DFT results

When Hf3Sb2 (I4/mmm) is calculated with r²SCAN, the shear modulus is 58 GPa and the Young's modulus is 146 GPa.
We ran r2SCAN+U on V7SiO20 (P-1) and found that its density is 3.05 g/cm³ and its energy above competing phases is 83 meV/atom.
We ran r²SCAN on the (01-12) face of InAlB2O6 (R-3) and found that its surface energy is 1.25 J/m2.
When Mg(OH)Br (magnesium hydroxide bromide) (P3m1) is calculated with r²SCAN, the bulk modulus is 42 GPa.
When Rh2Cd2O7 (Fd-3m) is calculated with r²SCAN, the volume is 11.6 Å³/atom.
We ran r²SCAN on K5Mo3O12H (P-1) and found that its net moment is 0.00 μB/atom.
When AgScTi2Te6 (P-31m) is calculated with r²SCAN, the density is 6.04 g/cm³, the energy above competing phases is 26 meV/atom, the cohesive energy is 3.83 eV/atom and the states at Fermi level is 0.25 per eV per atom.
When the (101) surface of CdSe3I2 (P-1) is calculated with r²SCAN, the surface energy is 0.05 J/m2.
When In2NaKF6 (Pc) is calculated with HSE, the computed least direct gap is 4.68 eV and the computed band gap with spin-orbit coupling is 4.56 eV.
We ran DD-RSH-CAM, as a correction to r2SCAN+rVV10 on the (001) surface of GaOF (Pmmn) and found that its ionisation energy by DD-RSH-CAM is 10.79 eV and its electron affinity by DD-RSH-CAM is 3.56 eV.
We ran r²SCAN on PdNbTa10 (Cmmm) and found that its net moment is 0.00 μB/atom.
We ran r²SCAN on CdAcAsSe (Pmmn) and found that its electronic permittivity by r2SCAN is 9.06.
When InAlO3 (Pnma) is calculated with r²SCAN, the density is 6.44 g/cm³, the energy above competing phases is 47 meV/atom and the cohesive energy is 5.44 eV/atom.
When Zr3Fe2Ge2Si (Cmcm) is calculated with r²SCAN, the bulk modulus is 141 GPa.
When MoW2Te4 (P-1) is calculated with r2SCAN+rVV10, the net moment is 0.00 μB/atom.
When the (121) face of SrZrSe3 (strontium zirconium selenide) (Pnma) is calculated with r²SCAN, the surface energy is 0.56 J/m2.
When a neutral Te vacancy in GeSb4Te4 (P-3m1) is calculated with r2SCAN+rVV10, the change of the net moment by a vacancy is 0.00 μB.
When Re8NaTe8Se8Cl31 (P1) is calculated with HSE06+D3, the density is 4.82 g/cm³.
We ran the study of doping limits (r2SCAN+rVV10, against HSE06's band edges) on Zn2SiO4 (zinc orthosilicate) (I-42d) and found that its p-type doping limit above the valence-band top is 1.01 eV and its n-type doping limit below the conduction-band bottom is -0.51 eV.
We ran r²SCAN on TaSc2N3 (P63/mmc) and found that its shear modulus is 197 GPa and its Young's modulus is 473 GPa.
When MgZr8Al2Pb3SnN4 (P3m1) is calculated with r²SCAN, the energy of formation is -0.98 eV/atom.
When CuPt2Li6 (R-3m) is calculated with r²SCAN, the density is 6.88 g/cm³, the energy above competing phases is -1 meV/atom, the cohesive energy is 3.14 eV/atom and the states at Fermi level is 0.26 per eV per atom.
When the (021) face of Ga3Ta2Zr3C (Cmcm) is calculated with r²SCAN, the surface energy is 2.07 J/m2.
When BaBiO3 (barium bismuth oxide) (P-1) is calculated with PBEsol, with faces that a learned potential relaxed and DFT didn't, the formation energy of a 5 nm particle, from slabs that a learned potential relaxed and DFT didn't is -1.717 eV per atom.